DFT (r2SCAN) predicts that a (11$\bar{2}$0) slab of strontium iridium cobalt oxide SrIrCoO$_{6}$ (No. 149) (film thickness 5.1 Å) (remark: doubtful) has an E$_{vac}$ − E$_{CBM}$ of 5.46 eV. hybrid DFT (HSE06) predicts that a (100)-oriented In$_{4}$PAs$_{3}$ surface (No. 31) (film thickness 8.5 Å) has an E$_{vac}$ − E$_{CBM}$ of 3.80 eV. DFT (LDA) predicts that a (11$\bar{2}$0)-oriented CaHSBr surface (No. 186) (film thickness 8.7 Å) has an E$_{vac}$ − E$_{CBM}$ of 2.79 eV. r2SCAN+D3(BJ)-ATM predicts that a (100) slab of copper tantalum oxide CuTa$_{2}$O$_{6}$ (No. 44) (film thickness 5.7 Å) has an E$_{vac}$ − E$_{CBM}$ of 5.89 eV. r2SCAN+rVV10 gives a (010) slab of lithium azide (LiN$_{3}$) (No. 12) (film thickness 8.2 Å) an E$_{vac}$ − E$_{CBM}$ of 1.74 eV. DFT (LDA) gives a (100)-oriented slab of cesium silver bromide CsAgBr$_{2}$ (approximately 10 Å thick) an E$_{vac}$ − E$_{CBM}$ of 3.58 eV. hybrid DFT (HSE06) predicts that a (010) slab of magnesium cadmium zinc telluride MgCdZnTe$_{3}$ (No. 44) (film thickness 8.9 Å) has an E$_{vac}$ − E$_{CBM}$ of 3.32 eV. DFT (PBEsol) gives a (101) slab of silver aluminum selenide AgAlSe$_{2}$ (No. 84) (film thickness 17.2 Å) an E$_{vac}$ − E$_{CBM}$ of 3.61 eV. DFT (PBEsol) gives a (010) slab of calcium yttrium copper telluride CaYCuTe$_{3}$ (No. 11) (film thickness 8.4 Å) an E$_{vac}$ − E$_{CBM}$ of 3.56 eV. optB88-vdW predicts that the (001) surface of BaAg2HfSe4 (I222) (4.2 Å film) has an E$_{vac}$ − E$_{CBM}$ of 3.43 eV. DFT (r2SCAN) predicts that a (101)-oriented AcZnAsO surface (No. 129) (film thickness 11.3 Å) has an E$_{vac}$ − E$_{CBM}$ of 1.55 eV. DFT (r2SCAN) predicts that an atomically thin sheet of WMo$_{2}$S$_{5}$Te (No. 8) (1 monolayer) (remark: doubtful) has an E$_{vac}$ − E$_{CBM}$ of 3.69 eV. DFT (PBEsol) predicts that a (110) slab of cesium potassium iridium hydride Cs$_{2}$KIrH$_{6}$ (No. 225) (film thickness 12.4 Å) has an E$_{vac}$ − E$_{CBM}$ of 1.47 eV. r2SCAN+D3(BJ) gives an atomically thin sheet of Hf$_{2}$S$_{3}$Se (No. 11) (layer count 3) an E$_{vac}$ − E$_{CBM}$ of 5.12 eV. hybrid DFT (HSE06) predicts that a (010) slab of yttrium copper oxide Y$_{2}$Cu$_{2}$O$_{5}$ (No. 12) (film thickness 7.8 Å) (remark: doubtful: this k-mesh is coarse for a metal) has an E$_{vac}$ − E$_{CBM}$ of 4.22 eV. PBEsol+D3(BJ) gives a (010) slab of cesium barium cadmium telluride Cs$_{2}$BaCd$_{2}$Te$_{4}$ (No. 12) (film thickness 4.7 Å) an E$_{vac}$ − E$_{CBM}$ of 1.91 eV. HSEsol predicts that a (010) slab of barium bismuth oxide BaBi$_{2}$O$_{6}$ (No. 70) (film thickness 6.1 Å) has an E$_{vac}$ − E$_{CBM}$ of 4.57 eV. r2SCAN+rVV10 gives a (110) slab of tantalum tin oxide Ta$_{2}$SnO$_{6}$ (No. 12) (film thickness 14.1 Å) an E$_{vac}$ − E$_{CBM}$ of 2.81 eV. DFT (r2SCAN) gives a (010)-oriented In$_{3}$GaPAs$_{3}$ surface (No. 8) (film thickness 6.3 Å) an E$_{vac}$ − E$_{CBM}$ of 4.51 eV. MS-PBEl predicts that a substitutional Te impurity at the Br site in a sheet of Sc$_{2}$O$_{2}$ClBr (1 out of 4) (remark: doubtful) has an E$_{vac}$ − E$_{CBM}$ of 5.88 eV. DFT (r2SCAN) gives the (100) surface of Cd2Zn3Se5 (I-4m2) (6.1 Å film) an E$_{vac}$ − E$_{CBM}$ of 3.80 eV. DFT (PBEsol) gives a (010)-oriented Lu$_{2}$S$_{2}$Te surface (No. 71) (film thickness 7.8 Å) an E$_{vac}$ − E$_{CBM}$ of 3.66 eV. rev-vdW-DF2 predicts that an atomically thin sheet of tin platinum selenide SnPt$_{2}$Se$_{6}$ (No. 162) (1 monolayer) has an E$_{vac}$ − E$_{CBM}$ of 4.47 eV. DFT (r2SCAN) gives a (100)-oriented LaInOSe$_{2}$ surface (No. 129) (film thickness 4.1 Å) an E$_{vac}$ − E$_{CBM}$ of 3.41 eV. DFT (LDA) gives a (100)-oriented BaMgAsH surface (No. 129) (film thickness 11.0 Å) an E$_{vac}$ − E$_{CBM}$ of 2.15 eV. DFT (PBEsol) predicts that the (100) surface of BeZn2SSe2 (Imm2) (7.6 Å film) has an E$_{vac}$ − E$_{CBM}$ of 3.40 eV. DFT (LDA) predicts that a (11$\bar{2}$0)-oriented NaYSSe surface (No. 160) (film thickness 8.0 Å) has an E$_{vac}$ − E$_{CBM}$ of 2.86 eV. HSE12s gives a sheet of Hf3S2Se2Te2 (C2) (1 layer) an E$_{vac}$ − E$_{CBM}$ of 4.89 eV. DFT (r2SCAN) predicts that a (11$\bar{2}$0) slab of magnesium cadmium tin selenide MgCd$_{2}$Sn$_{2}$Se$_{5}$ (No. 160) (film thickness 4.1 Å) has an E$_{vac}$ − E$_{CBM}$ of 3.36 eV. HSE06@PBE predicts that a (11$\bar{2}$0) slab of lanthanum lutetium oxide LaLuO$_{3}$ (No. 156) (film thickness 3.7 Å) has an E$_{vac}$ − E$_{CBM}$ of 1.37 eV. SCAN+rVV10 gives the (100) surface of Ba2MgAs2 (Cmc21) (9.1 Å film) an E$_{vac}$ − E$_{CBM}$ of 2.60 eV. DFT (PBEsol) predicts that the (10-10) surface of Ca3STe2 (P63/mmc) (7.3 Å film) (remark: doubtful: the cells may differ in a second way, such as a distortion that only some of them made, so their differences needn't come from the stated change) has an E$_{vac}$ − E$_{CBM}$ of 3.47 eV.